DFT results

Task: estimate the MACE-MPA-0 (machine-learned potential) result for the (100) PdAu surface (space group Pmma) (4.7-Å-thick slab).
Answer: E_surf 1.0 J/m²

Task: estimate the rVV10 result for the (010) PuNiC2 surface (space group Amm2) (9.0-Å-thick slab).
Answer: E_surf 2.1 J/m²

Task: estimate the HSE12s result for the (100) surface of Nb3Al2 (space group P4/mbm) (13.9 Å film) (remark: doubtful: it includes the strain energy of another functional's geometry).
Answer: E_surf 2.8 J/m²

Task: estimate the DFT-HSE06 result for the (100) Sr2Cu surface (space group I4/mmm) (9.5-Å-thick slab) (remark: doubtful: it includes the strain energy of another functional's geometry).
Answer: E_surf 0.6 J/m²

Task: estimate the PET-OMat-S (machine-learned potential) result for the (10-10) EuHgPb surface (space group P63mc) (12.9-Å-thick slab).
Answer: E_surf 0.6 J/m²

Task: estimate the r2SCAN+SOC result for the (100) surface plane of perovskite calcium ferrate(IV) (space group Pnma) (5.3-Å-thick slab).
Answer: E_surf 0.9 J/m²

Task: estimate the DFT-PBEsol result for the (10-10) Nb6FeAs2 surface (space group P-62m) (18.3-Å-thick slab).
Answer: E_surf 1.9 J/m²

Task: estimate the DFT-HSE06 result for the (100) Ca4Zn3In surface (space group I4/mmm) (5.2-Å-thick slab) (remark: doubtful: it includes the strain energy of another functional's geometry).
Answer: E_surf 0.6 J/m²